DFT results

gas-phase DEA pathway of Hf(OH)2 with Hf(OH)⁻ as the ionic fragment and OH as the neutral fragment / ωB97M-V//ωB97X-D3(BJ) (remark: not checked against measurements; an electronic state is unsure) / thermodynamic threshold energy at 0 K 5.77 eV
electron-induced cleavage of a free Co(SiCl3)(CO)4 molecule into neutral Co(SiCl3)(CO)3, the CO⁺ fragment ion and 2 outgoing electrons / B2GP-PLYP-D3(BJ)//ωB97X-D3(BJ) (remark: not checked against measurements; the double hybrid and the other functionals disagree) / thermodynamic threshold energy at 0 K 16.22 eV
the gas-phase ion-pair formation e⁻ + GaO → Ga⁺ + O⁻ + e⁻ / PBE0-D3(BJ)//ωB97X-D3(BJ) (remark: not checked against measurements) / thermodynamic threshold energy at 0 K 8.71 eV
gas-phase dissociative ionization e⁻ + Cu(acac)(PF3) → Cu(acac)⁺ + PF3 + 2 e⁻, acac: acetylacetonato / B2GP-PLYP-D3(BJ)//ωB97X-D3(BJ) (remark: not checked against measurements; the double hybrid and the other functionals disagree) / thermodynamic threshold energy at 0 K 9.99 eV
S–Cl bond cleavage on electron attachment to gas-phase SCl giving Cl⁻ and neutral S / r2SCAN-D4//ωB97X-D3(BJ) (remark: not checked against measurements) / thermodynamic threshold energy at 0 K -0.49 eV
the gas-phase ion-pair formation e⁻ + TeH(SiH3) → TeH⁻ + SiH3⁺ + e⁻ / ωB97M-V//ωB97X-D3(BJ) (remark: not checked against measurements) / thermodynamic threshold energy at 0 K 8.63 eV
gas-phase dipolar dissociation e⁻ + Au(PF3) → Au⁺ + PF3⁻ + e⁻ / B2GP-PLYP-D3(BJ)//ωB97X-D3(BJ) (remark: not checked against measurements) / thermodynamic threshold energy at 0 K 10.37 eV
gas-phase dissociative ionization e⁻ + ZrCpF2 → ZrCpF + F⁺ + 2 e⁻ / r2SCAN-D4//ωB97X-D3(BJ) (remark: not checked against measurements) / thermodynamic threshold energy at 0 K 24.18 eV
dissociative electron attachment to gas-phase MoH(CO) yielding Mo(CO)⁻ + H / CCSD(T)//ωB97X-D3(BJ) (remark: not checked against measurements; a ground state's spin is unsure) / thermodynamic threshold energy at 0 K 1.83 eV
gas-phase dissociative electron attachment e⁻ + ZnEtCl → ZnCl + C2H5⁻ / B2GP-PLYP-D3(BJ)//ωB97X-D3(BJ) (remark: not checked against measurements) / thermodynamic threshold energy at 0 K 3.23 eV
the gas-phase dissociative electron attachment e⁻ + Et2O → OEt⁻ + C2H5, parent molecule: diethyl ether / PBE0-D3(BJ)//ωB97X-D3(BJ) (remark: not checked against measurements) / thermodynamic threshold energy at 0 K 1.90 eV
gas-phase dissociative ionization e⁻ + SnMe3(Me-amd) → SnMe2(Me-amd) + CH3⁺ + 2 e⁻, Me-amd: N,N'-dimethylacetamidinato / PBE0-D3(BJ)//ωB97X-D3(BJ) (remark: not checked against measurements) / thermodynamic threshold energy at 0 K 12.77 eV
loss of O⁻ from MoOBr2 on gas-phase electron attachment to leave neutral MoBr2 / ωB97M-V//ωB97X-D3(BJ) (remark: not checked against measurements; unsure, as CCSD(T) disagrees) / thermodynamic threshold energy at 0 K 5.03 eV
the gas-phase dissociative ionization e⁻ + GeMeCl2 → GeMeCl⁺ + Cl + 2 e⁻ / B2GP-PLYP-D3(BJ)//ωB97X-D3(BJ) (remark: not checked against measurements) / thermodynamic threshold energy at 0 K 11.35 eV
the gas-phase ion-pair formation e⁻ + Hf(NH2)2(NMe2)2 → Hf(NH2)(NMe2)2⁺ + NH2⁻ + e⁻ / B2GP-PLYP-D3(BJ)//ωB97X-D3(BJ) (remark: not checked against measurements) / thermodynamic threshold energy at 0 K 9.32 eV
gas-phase electron-impact dissociative ionization e + PtBr2(CO) → PtBr2⁺ + CO + 2e / CCSD(T)//ωB97X-D3(BJ) (remark: not checked against measurements; a ground state's spin is unsure) / thermodynamic threshold energy at 0 K 11.66 eV